DFT results

hybrid DFT (HSE06) predicts that a P monovacancy (VP) in zinc-blende gallium(III) phosphide in #216 (charge 0, spin 1/2, about Cs symmetry, nucleus: P with 4 Ga at 2.35 to 2.37 Å, 2.36 Å from the atom with the most spin, mean of 2 alike) (remark: this charge is never the stable one; the isotropic part lacks core polarization) has a ³¹P Fermi contact hyperfine constant of 59.9 MHz and a dipolar ³¹P hyperfine coupling T (A∥ = A_iso + 2T) of 11.8 MHz.
DD-PBE0 on HSE06 geometries gives an In monovacancy (VIn) in zinc-blende indium(III) phosphide (charge 0, spin 1/2, about Cs symmetry, nucleus: P with 4 In at 2.54 to 2.60 Å, 2.6 Å from the atom with the most spin, mean of 2 alike) (remark: a lower, rearranged state exists; the state is in doubt; the isotropic part lacks core polarization) a ³¹P Fermi contact hyperfine constant of 167 MHz and a dipolar ³¹P hyperfine coupling T (A∥ = A_iso + 2T) of 16.0 MHz.
PBEsol on HSE06 geometries predicts that the P–P complex (PSi–PSi) in beta-silicon nitride (charge +1, spin 1/2, about C1 symmetry, nucleus: P with 4 N at 1.68 to 2.08 Å, part of the defect and with the most spin) (remark: this charge is never the stable one; the isotropic part lacks core polarization; in a test radical the isotropic part was over 25% off the all-electron value) has a ³¹P Fermi contact hyperfine constant of 2978 MHz and a dipolar ³¹P hyperfine coupling T (A∥ = A_iso + 2T) of 132 MHz.
DD-PBE0 on HSE06 geometries predicts that P on Si's site next to interstitial H in α-quartz SiO2 in P3221 (charge +1, spin 1/2, about C1 symmetry, nucleus: P with 3 O at 1.51 to 1.55 Å, part of the defect and with the most spin) (remark: this charge is never the stable one; the isotropic part lacks core polarization) has a ³¹P Fermi contact hyperfine constant of 2666 MHz and a dipolar ³¹P hyperfine coupling T (A∥ = A_iso + 2T) of 197 MHz.
r2SCAN on HSE06 geometries predicts that P on C's site next to interstitial H in 4H-SiC in P63mc (4H polytype, charge +1, spin 1/2, on the hexagonal site of C, about Cs symmetry, nucleus: P with 1 H at 1.72 Å and 4 Si at 2.15 to 2.18 Å, part of the defect, 1.72 Å from the atom with the most spin) (remark: this charge is never the stable one; the isotropic part lacks core polarization) has a ³¹P Fermi contact hyperfine constant of 157 MHz and a dipolar ³¹P hyperfine coupling T (A∥ = A_iso + 2T) of 18.8 MHz.